{"formula": "SiH3 adsorbed on Si-terminated CoSi2(111) precovered with 4.0 cyclopentadienyl (Cp) per nm²", "case": "A = 1.49 nm²", "xc": "rev-vdW-DF2", "remark": "the layer rearranges into a higher form than its reference, and a lower one may exist; the layer has a lower arrangement that the search missed", "net Bader charge on the adsorbate [e]": -0.05, "work function change on adsorption [eV]": 0.10, "highest harmonic wavenumber of the adsorbate [cm-1]": 2101}
{"formula": "RuH2(PF3)2 on the Al/Ru-terminated (110) surface of RuAl", "xc": "rev-vdW-DF2", "remark": "a bond is so stretched that an adsorbate may be little more than its pieces; a ligand is bound by another atom than usual", "net Bader charge on the adsorbate [e]": -0.81, "work function change on adsorption (one adsorbate per 1.01 nm²) [eV]": 0.43, "highest harmonic wavenumber of the adsorbate [cm-1]": 1566}
{"formula": "H2O on Ir(211) with 1.6 hfac nm⁻² preadsorbed", "case": "1.82 nm² cell, hfac: hexafluoroacetylacetonate", "xc": "rev-vdW-DF2", "net Bader charge on the adsorbate [e]": 0.14, "work function change on adsorption [eV]": -0.03, "highest harmonic wavenumber of the adsorbate [cm-1]": 3472}
{"formula": "H adatom on Si-terminated IrSi(011) (b < a < c setting) with 5.1 OH nm⁻² preadsorbed", "case": "A = 1.57 nm²", "xc": "rev-vdW-DF2", "net Bader charge on the adsorbate [e]": -0.05, "work function change on adsorption [eV]": -0.02, "highest harmonic wavenumber of the adsorbate [cm-1]": 2135}